At the DFT (r2SCAN) level, the fcc Cu(111) / 7 atomic planes of Ta-terminated rock-salt TaN(111) / fcc Cu(111) junction (listed from the bottom up, matched at 13:9:13 surface cells, strained by up to 1.5%, each crystal's close-packed rows turned from the last one's by 14° then 14°, the two leads aligned) (remark: an idealized interface) shows a TaN/upper Cu interfacial interlayer spacing of 2.21 Å, a smallest nitrogen-copper distance between the TaN and the upper Cu of 3.40 Å and a smallest tantalum-copper distance between the TaN and the upper Cu of 2.46 Å. According to DFT (r2SCAN), the bcc Ta(110) / MnP-type NiSi(010) junction (layers listed bottom to top, 11:3 commensurate supercell, up to 0.8% strain, close-packed directions misaligned by 7° between successive crystals) (remark: an idealized interface; a lower structure may exist) has an interlayer distance, lower Ta to upper NiSi of 2.13 Å, a nearest-neighbor Ta-Si separation between the lower Ta and the upper NiSi of 2.53 Å and a nearest-neighbor Ta-Ni separation between the lower Ta and the upper NiSi of 2.56 Å. At the DFT (r2SCAN) level, the MnP-type NiSi(010)–rock-salt TaN(111)–MnP-type NiSi(010) trilayer with 7 atomic planes of N-terminated TaN (layers named in order from the bottom, domain matching 3:10:3 in surface cells, strain within 2.3%, close-packed rows offset in azimuth by 7° then 7° relative to the preceding layer) (remark: an idealized interface; a layer is distorted or partly rebuilt) shows an interlayer spacing at the TaN/top NiSi interface of 1.87 Å, a nearest-neighbor N-Si distance (shortest) across the upper TaN/NiSi interface of 1.80 Å, a nearest-neighbor N-Ni distance (shortest) across the upper TaN/NiSi interface of 1.95 Å, a nearest-neighbor Ta-Si distance (shortest) across the upper TaN/NiSi interface of 2.46 Å and a nearest-neighbor Ta-Ni distance (shortest) across the upper TaN/NiSi interface of 2.65 Å. According to DFT (r2SCAN), the fcc Ir(111) / 6 atomic planes of Ta-terminated anti-CdI2-type Ta2N(0001) / fcc Ir(111) junction (listed from the bottom up, matched at 9:7:9 surface cells, strained by up to 0.2%, each crystal's close-packed rows turned from the last one's by 19° then 19°, the two leads aligned) (remark: an idealized interface) has an interfacial interlayer distance at the lower Ir/Ta2N interface of 2.24 Å, a smallest iridium-nitrogen distance between the lower Ir and the Ta2N of 3.58 Å and a smallest iridium-tantalum distance between the lower Ir and the Ta2N of 2.46 Å. According to DFT (r2SCAN), the bcc W(110)/TaN(111)/bcc W(110) junction with 11 atomic layers of Ta-terminated rock-salt TaN (layers named in order from the bottom, domain matching 6:5:6 in surface cells, strain within 1.3%, close-packed rows offset in azimuth by 19° then 19° relative to the preceding layer) (remark: an idealized interface) has an interfacial interlayer distance at the lower W/TaN interface of 2.40 Å, a smallest tungsten-nitrogen distance between the lower W and the TaN of 3.66 Å and a smallest tungsten-tantalum distance between the lower W and the TaN of 2.64 Å. At the DFT (r2SCAN) level, the N-terminated rock-salt TiN(111) / L12 Al3Sc(111) junction (from bottom to top, 4:1 cell coincidence, strain no more than 1.8%, close-packed rows aligned) (remark: an idealized interface) shows an interlayer spacing (between the lower TiN and the upper Al3Sc) of 1.13 Å, a minimum interatomic distance d_min(N–Al) from the lower TiN slab to the upper Al3Sc slab of 2.00 Å, a minimum interatomic distance d_min(N–Sc) from the lower TiN slab to the upper Al3Sc slab of 2.17 Å, a minimum interatomic distance d_min(Ti–Al) from the lower TiN slab to the upper Al3Sc slab of 2.95 Å and a minimum interatomic distance d_min(Ti–Sc) from the lower TiN slab to the upper Al3Sc slab of 3.09 Å. According to r2SCAN+rVV10, the fcc Cu(111) / one sheet of graphene / fcc Cu(111) junction (listed from the bottom up, strained by up to 1.3%, close-packed rows parallel, the two leads aligned, taking the sheet's zigzag rows) (remark: an idealized interface) has an interlayer spacing (between the graphene and the upper Cu) of 3.23 Å and a shortest C-Cu distance (between the graphene and the upper Cu) of 3.23 Å. According to DFT (r2SCAN), the fcc Al(111) / C11b MoSi2(110) junction (listed from the bottom up, matched at 7:3 surface cells, strained by up to 2.5%, each crystal's close-packed rows turned from the last one's by 19°) (remark: an idealized interface) has an interlayer distance, lower Al to upper MoSi2 of 2.33 Å, a nearest-neighbor Al-Si separation between the lower Al and the upper MoSi2 of 2.57 Å and a nearest-neighbor Al-Mo separation between the lower Al and the upper MoSi2 of 2.63 Å.